- monoclinic VMo3Ge5Si3 [Pm], neutral vanadium-on-molybdenum antisite defect (site 1 of 3), 24-atom simulation cell, with respect to the elemental phases: OFR2 (remark: doubtful: it includes the strain energy of another functional's geometry) formation energy 0.29 eV
- tetragonal CoPtCu2 [I4/mmm], (100) surface, 7.3 Å slab: r2SCAN density of states within about 0.2 eV of the Fermi level 0.510 states/eV per atom, spin polarisation near the Fermi level -34.73 %, largest spin moment on one atom 2.088 μB
- FeB2, (10-10) film, about 10 Å thick: r2SCAN+SOC (remark: doubtful) work function 4.29 eV
- monoclinic ScTi3Co2Ni6 [Cm]: SOGGA (remark: doubtful: it includes the strain energy of another functional's geometry) energy of mixing from ScTi3Co8 and ScTi3Ni8 in the R3m structure 5.999 meV/atom
- tetragonal Ni2CuAl [I-4m2], (100) surface, 7.1 Å slab: LDA calculated band gap 0.00 eV
- ilmenite-type ZnSiO3 [R-3], Ir substituting for Si, 1 in 8: r2SCAN net spin moment of the cell 1 μB, largest spin moment on one atom 0.505 μB
- tetragonal Na2AgAsS4 [I-4], (100) surface, 10.5 Å slab: r2SCAN+rVV10 calculated smallest direct gap 1.887 eV
- triclinic MgPb2SnS4 [P-1], neutral vacant lead site, 32-atom simulation cell, with respect to the elemental phases: PBEsol formation energy 1.28 eV
- monoclinic Ca2La2InSnGe4 [P2/m]: SevenNet-l3i5 (machine-learned potential) shear modulus (Hill average) 19.67 GPa, Young's modulus (Hill average) 52.51 GPa, highest zone-centre vibration of the computed cell 185.6 cm⁻¹, energy of mixing from La4InSnGe4 and Ca4InSnGe4 in the P4/m structure -6.150 meV/atom, Poisson's ratio (Hill average) 0.335, longitudinal speed of sound in a polycrystal 3.724 km/s
- tetragonal Al2SiSe [I-42d], (110) surface, 6.0 Å slab: SevenNet-l3i5 (machine-learned potential) surface energy 0.56 J/m2
- tetragonal Ti2Rh3 [I4/mmm], (001) surface, 22.4 Å slab: rev-vdW-DF2 work function 4.65 eV
- tetragonal TiNi4Cu3 [I4/mmm], (100) surface, 7.3 Å slab: r2SCAN mean distance to the nearest neighbour 2.425 Å, distance between the film's outermost nuclei 5.699 Å, shortest distance between two atoms 2.360 Å